Within r2SCAN+U, the (110) surface of Rb2NaCoF6 [Immm] (ending in NaCoF4 over F, from the bulk band edges) is found to have an E_vac − E_CBM of 5.18 eV.

Within DFT-HSE06, hexagonal Na3Ca3GaP4(10-10) surface [P6_3mc] (top layer Ca, then 2 Na, from the bulk band edges) is found to have an E_vac − E_CBM of 1.16 eV.

Within DFT-r2SCAN, tetragonal Ag3Ga2AlSe6(105) surface [I-4] (top layer GaSe, then Se, AlSe, Ag, Se, Ag, GaSe, Se and AlSe, from the bulk band edges) is found to have an E_vac − E_CBM of 4.65 eV.

monoclinic Ba6TeSe2S3(100) surface [C2/m] (top layer BaSeS, then Ba, from the bulk band edges) was studied in DFT-HSE06, where its E_vac − E_CBM equals 2.01 eV.

tetragonal TiGeVO6(210) surface [P4_2nm] (top layer 3 O, then 3 O, TiGeV and 3 O, from the bulk band edges) was studied in r2SCAN+U, where its E_vac − E_CBM equals 5.60 eV.

Within r2SCAN+U, the (101) surface of CaNiP2O7 [P-1] (ending in O over Ni, from the bulk band edges) is found to have an E_vac − E_CBM of 3.74 eV.

tetragonal ordered Hg0.25Cd0.75Te(100) surface [P-4m2] (top layer HgCdTe2, then Cd2Te2, from the bulk band edges) was studied in DFT-HSE06, where its E_vac − E_CBM equals 4.52 eV.

The (001) surface of TlBF4 [Pnma] (ending in F over F and Tl, from the bulk band edges) was studied in DFT-HSE06, where its E_vac − E_CBM equals 1.81 eV.

orthorhombic Ba4Mn3O10(010) surface [Cmce] (top layer BaO, then Mn, from the bulk band edges) was studied in r2SCAN+U, where its E_vac − E_CBM equals 1.42 eV.

Within DFT-r2SCAN, the (100) surface of YNiSb [F-43m] (ending in half a plane of Ni over YSb, from the bulk band edges) is found to have an E_vac − E_CBM of 3.30 eV.

Within r2SCAN+U, tetragonal K2MnF4(001) surface [I4/mmm] (top layer F, then K, from the bulk band edges) is found to have an E_vac − E_CBM of 0.35 eV.

Within DFT-HSE06, the (110) surface of CaAlSiO4F [C2/c] (ending in Ca over O, from the bulk band edges) is found to have an E_vac − E_CBM of -1.92 eV.

Within DFT-HSE06, orthorhombic Ti3Sn7O20(110) surface [Cmmm] (top layer 5 O, then Ti2Sn3, from the bulk band edges) is found to have an E_vac − E_CBM of 5.18 eV.

tetragonal ordered Mg0.25Zn0.75Te(110) surface [I-42m] (top layer MgZnTe2, then Te, from the bulk band edges) was studied in DFT-HSE06, where its E_vac − E_CBM equals 3.29 eV.

monoclinic Ca2Al2SiO7(001) surface [P2_1] (top layer O, then CaSiO, from the bulk band edges) was studied in DFT-HSE06, where its E_vac − E_CBM equals 1.87 eV.

Within DFT-r2SCAN, monoclinic Cu2CdGeSe2S2(101) surface [C2] (top layer CuS, then CdGeSe2, from the bulk band edges) is found to have an E_vac − E_CBM of 4.80 eV.

Within DFT-r2SCAN, rhombohedral ordered Ga0.25Al1.75O3(0001) surface [R-3] (top layer GaAl3, then 12 O, from the bulk band edges) is found to have an E_vac − E_CBM of 0.42 eV.

Within DFT-HSE06, rhombohedral K2Sn(NH2)6(11-20) surface [R-3] (top layer H, then H, H, N, H, H, 2 N and H, from the bulk band edges) is found to have an E_vac − E_CBM of 1.55 eV.

trigonal Sm2O2Se(0001) surface [P-3m1] (top layer O, then Sm, from the bulk band edges) was studied in DFT-r2SCAN (remark: 4f levels left out), where its E_vac − E_CBM equals 2.21 eV.

The (100) surface of TiV2O4 [Fd-3m] (ending in V2O4 over Ti, from the bulk band edges) was studied in DFT-HSE06, where its E_vac − E_CBM equals 1.94 eV.

Within DFT-HSE06, orthorhombic PbIn2S4(100) surface [Pnma] (top layer Pb, then S, from the bulk band edges) is found to have an E_vac − E_CBM of 3.52 eV.

cubic SrSnO3(110) surface (top layer half a layer of O, then SrSnO, from the bulk band edges) was studied in DFT-HSE06, where its E_vac − E_CBM equals 4.11 eV.

defect chalcopyrite HgAl2Te4(001) surface (top layer half a layer of Al, then 2 Te, from the bulk band edges) was studied in r2SCAN+rVV10, where its E_vac − E_CBM equals 4.63 eV.

monoclinic Sr2SiO4(001) surface (top layer Sr, then O, from the bulk band edges) was studied in DFT-r2SCAN, where its E_vac − E_CBM equals -0.95 eV.